crystal & functional & remark & result \\
\hline
film of HfSi₂(010) on rhombohedral GeTe(112̄0) & r²SCAN+rVV10 with HSE06 band edges & this method failed a lab check: a barrier's change between two metals on one substrate & p-type barrier height 0.06 eV \\
film of Hf₂Ge(101) on BaMg₂Bi₂(0001) & r²SCAN+rVV10 with HSE06 band edges & this method failed a lab check: a barrier's change between two metals on one substrate & p-type barrier height 0.12 eV \\
a-Si₀.₇Ba₀.₃O₁.₀₃N₀.₄₄ deposited on monolayer MoSe₂ & r²SCAN with hybrid band edges & a learned potential made the glass; this method failed its lab check & valence band discontinuity (barrier for holes) 1.118 eV \\
a-Ba₀.₇Nb₀.₃O₁.₄₅ deposited on GaN & r²SCAN with hybrid band edges & a learned potential made the glass; this method missed its lab check & valence band discontinuity (barrier for holes) 0.344 eV \\
epitaxial BaTiO₃ deposited on Ge(100), with 0 added O atoms & r²SCAN with HSE06 band edges & this method failed its lab check & valence band discontinuity (barrier for holes) 2.82 eV; Ec(insulator) − Ev(semiconductor) 0.81 eV \\
a-Ti₀.₈Hf₀.₂O₁.₂₂N₀.₅₂ deposited on GaN & r²SCAN with hybrid band edges & a learned potential made the glass; this method missed its lab check & valence band discontinuity (barrier for holes) -0.116 eV \\
a-Ti₀.₉Ca₀.₁O₁.₉ deposited on GaN & r²SCAN with hybrid band edges & a learned potential made the glass; this method missed its lab check & valence band discontinuity (barrier for holes) 1.079 eV \\
film of TiSi(110) on K₃Bi(101̄1) & r²SCAN+rVV10 with HSE06 band edges & this method failed a lab check: a barrier's change between two metals on one substrate & p-type barrier height 0.49 eV \\